{"compound": "Cu₂AsPS₂", "space_group": "C222₁", "method": "r2SCAN", "calculated band gap E_g [eV]": 0.67}